Simulation summary

At the r2SCAN+rVV10 with HSE06 band edges level, the F-43m ZnS(110)/Pnna BiTaO4(010) heterojunction shows a valence band offset of ZnS with respect to BiTaO4 of 1.34 eV and a conduction band offset of ZnS with respect to BiTaO4 of 0.533 eV.
At the r2SCAN+rVV10 with HSE06 band edges level, a Cmcm YGe(010)/Imma Zn2SnO4(010) [spinel (110)] Schottky contact (remark: this method failed a lab check: a barrier's change between two metals on one substrate) shows an n-type SBH of -0.0956 eV and a p-type SBH of 2.91 eV.
According to r2SCAN+rVV10 with HSE06 band edges, Fd-3m MgRh2O4(100) on Fm-3m SrS(100) has a valence band offset of MgRh2O4 with respect to SrS of 0.378 eV and a conduction band offset of MgRh2O4 with respect to SrS of 0.0791 eV.
At the r2SCAN+rVV10 with HSE06 band edges level, the Pnnm InS(101)/I-42m Cu2ZnSiTe4(103) heterojunction shows a valence band offset of InS with respect to Cu2ZnSiTe4 of -0.714 eV and a conduction band offset of InS with respect to Cu2ZnSiTe4 of 0.296 eV.
At the r2SCAN+rVV10 level, Fm-3m MgO(100) on Pm-3m K3AuO(110) shows a work of separation of 0.403 J m-2, a shortest film–substrate distance of 2.07 Å and an interface dipole barrier of 2.91 eV.
At the r2SCAN+rVV10 with HSE06 band edges level, the Cmce BaSiN2(010)/P-4m2 Si3Ge(112) [diamond structure (110)] heterojunction shows a valence band offset of BaSiN2 with respect to Si3Ge of -0.297 eV and a conduction band offset of BaSiN2 with respect to Si3Ge of 3.02 eV.
According to r2SCAN+rVV10, P6/mmm NbB2(0001) on Pmn21 WTe2(001), fit 2 has a work of separation of 1.78 J m-2, a shortest film–substrate distance of 2.68 Å and a contact potential difference (CPD) of -0.0500 eV.
According to r2SCAN+rVV10 with HSE06 band edges, the R-3c Al6Ge5(11-20)/R-3m YOF(0001) heterojunction has a valence band offset of Al6Ge5 with respect to YOF of 4.48 eV and a conduction band offset of Al6Ge5 with respect to YOF of -1.37 eV.
At the r2SCAN+rVV10 level, R-3m AgScO2(01-12) with a C2/m NbSb2(20-1) overlayer (remark: this method failed a lab check: work of separation) shows a work of separation of 0.795 J m-2.
According to r2SCAN+rVV10 with HSE06 band edges, Fm-3m ThSe(100) on Pnma SnS(100) (remark: this method failed a lab check: a barrier's change between two metals on one substrate) has an n-type SBH of -0.0791 eV and a p-type SBH of 1.31 eV.
According to r2SCAN+rVV10 with HSE06 band edges, C2/m HgCdO2(010) on I-42d CuPN2(110) has a valence band offset of HgCdO2 with respect to CuPN2 of -0.780 eV and a conduction band offset of HgCdO2 with respect to CuPN2 of -2.22 eV.
According to r2SCAN+rVV10, Fm-3m BaTe(100) with a R-3m SrZrN2(10-14) overlayer has a work of separation of 0.559 J m-2, a shortest film–substrate distance of 2.96 Å and an interface dipole barrier of -0.765 eV.
At the r2SCAN+rVV10 level, 1L-PbI2 in contact with NbN(100) (remark: the sheet didn't stay whole) shows an unrelaxed work of separation W_sep of 0.791 J m-2, a height of the monolayer above the substrate surface of 3.10 Å, a contact work function of 3.25 eV and a sheet-induced vacuum level shift of 0.944 eV.
At the r2SCAN+rVV10 level, P4/nmm ThOSe(001) with a Fm-3m HoTe(100) overlayer (remark: this method failed a lab check: work of separation) shows a work of separation of 0.639 J m-2.
According to r2SCAN+rVV10, Imm2 Cu2GeTe3(010) with an I4/mcm Ta2Ni(110) overlayer has a work of separation of 3.01 J m-2, a shortest film–substrate distance of 2.53 Å and a contact potential difference (CPD) of -0.629 eV.
At the r2SCAN+rVV10 with HSE06 band edges level, CuPd(110) in contact with HfO2(−111) (baddeleyite type) shows an n-type SBH of 2.30 eV.